First-principles data

- Mo5 V4(110) slab (C2/m), 7.4 Å thick: DFT (r2SCAN) specific surface energy 3.24 J/m2
- Cu1 V9(010) slab (Cmmm), 4.0 Å thick: r2SCAN+rVV10 specific surface energy 2.76 J/m2
- Hf5 Ni1 Ru4(110) slab (P4/mmm), 9.0 Å thick: DFT (PBEsol) specific surface energy 2.31 J/m2
- In3 O2 Y6(101) slab (I4/mmm), 9.1 Å thick: MS1 (remark: doubtful: it includes the strain energy of another functional's geometry) specific surface energy 0.99 J/m2
- Ta5W3 (P4/mmm), (110) surface, 11.4 Å film: DFT (PBEsol) specific surface energy 2.97 J/m2
- Li1 O6 Ru1 Sr2(100) slab (I4/m), 8.2 Å thick: DFT (LDA) (remark: doubtful: it includes the strain energy of another functional's geometry) specific surface energy 1.36 J/m2
- SrSeO3 (P21/m), (100) surface, 12.6 Å film: DFT (r2SCAN) specific surface energy 0.67 J/m2
- Fe3Ge (Pm-3m), (111) surface, 8.3 Å film: r2SCAN+rVV10 (remark: doubtful: it includes the strain energy of another functional's geometry) specific surface energy 1.98 J/m2
- SrAuGa2Sn (Imm2), (100) surface, 8.7 Å film: mBEEF (remark: doubtful: it includes the strain energy of another functional's geometry) specific surface energy 0.75 J/m2
- C2 Sb1 Sc4 Te1(112̄0) slab (P6̄m2), 8.6 Å thick: TM (remark: doubtful: it includes the strain energy of another functional's geometry) specific surface energy 1.50 J/m2
- Co1 Fe2 Pt3(010) slab (Cmmm), 5.7 Å thick: DFT (PBEsol) specific surface energy 2.56 J/m2
- Pt1 Rh2 V3(110) slab (P4/mmm), 7.6 Å thick: DFT (LDA) (remark: doubtful: it includes the strain energy of another functional's geometry) specific surface energy 3.09 J/m2
- As1 Ba3(112̄0) slab (R3̄m), 6.9 Å thick: DFT (PBEsol) specific surface energy 0.44 J/m2
- Al5 Ni2 Ta1(100) slab (I4/mmm), 9.8 Å thick: r2SCAN+rVV10 specific surface energy 2.07 J/m2
- Nb2 Pd1(101) slab (I4/mcm), 4.0 Å thick: PET-MAD-S 1.6 (machine-learned potential) specific surface energy 2.14 J/m2
- H1 K1 Se3(100) slab (P1̄), 6.3 Å thick: PBEsol+D3(BJ) (remark: doubtful: it includes the strain energy of another functional's geometry) specific surface energy 0.41 J/m2
- Ir5 Mg1 W4(110) slab (P4/mmm), 5.9 Å thick: r2SCAN+D3(BJ) (remark: doubtful: it includes the strain energy of another functional's geometry) specific surface energy 3.75 J/m2
- Cd1 Hg2 S4 Zn1(112̄0) slab (P3m1), 4.0 Å thick: MACE-MPA-0 (machine-learned potential) specific surface energy 0.15 J/m2
- As1 La2 Pd2 Si1(112̄0) slab (P6̄m2), 4.3 Å thick: hybrid DFT (HSE06) (remark: doubtful: it includes the strain energy of another functional's geometry) specific surface energy 1.20 J/m2
- La1 Rh1 Sn2(100) slab (Cmcm), 11.3 Å thick: HSE12s (remark: doubtful: it includes the strain energy of another functional's geometry) specific surface energy 1.18 J/m2
- β-SrHN(010) slab, 9.7 Å thick: vdW-DF-cx (remark: doubtful: it includes the strain energy of another functional's geometry) specific surface energy 0.91 J/m2
- Ti1 V2(110) slab (I4/mmm), 10.7 Å thick: r2SCAN+D3(BJ)-ATM specific surface energy 2.66 J/m2
- CoPd2 (Immm), (001) surface, 16.2 Å film: BEEF-vdW specific surface energy 1.60 J/m2
- Ba1 Cl1 N1 Sr1(112̄0) slab (R3m), 7.9 Å thick: optB88-vdW (remark: doubtful: it includes the strain energy of another functional's geometry) specific surface energy 0.71 J/m2
- scandium monoselenide(112̄0) slab (P6̄m2), 12.6 Å thick: PET-MAD-S 1.6 (machine-learned potential) specific surface energy 1.08 J/m2
- MnO2 (Fd-3m), (001) surface, 4.0 Å film: DFT (PBEsol) (remark: not the ground state) specific surface energy 1.08 J/m2
- As2 Au1 La1 Zn1(112̄0) slab (P3m1), 8.6 Å thick: vdW-DF3-opt1 (remark: doubtful: it includes the strain energy of another functional's geometry) specific surface energy 0.79 J/m2
- Ni1 Zn13(100) slab (C2/m), 10.4 Å thick: BEEF-vdW (remark: doubtful: it includes the strain energy of another functional's geometry) specific surface energy 0.72 J/m2
- Ti3 W2 Zn1(110) slab (P4/mmm), 6.7 Å thick: r2SCAN+SOC (remark: doubtful: it includes the strain energy of another functional's geometry) specific surface energy 2.42 J/m2
- ordered Hf₀.₈Zr₀.₂C(110) slab (I4/m), 5.2 Å thick: HSEsol (remark: doubtful: it includes the strain energy of another functional's geometry) specific surface energy 3.23 J/m2
- Sc4 Se3 Si1(100) slab (I4/mmm), 13.5 Å thick: SevenNet-0 (machine-learned potential) specific surface energy 0.56 J/m2
- B2 Fe1 Mn1(010) slab (Amm2), 8.7 Å thick: HISS (remark: doubtful: it includes the strain energy of another functional's geometry) specific surface energy 2.82 J/m2